Within r2SCAN, half-Heusler LaAuPb is found to have a width of the middle 80% of the filled Au d states of 0.88 eV.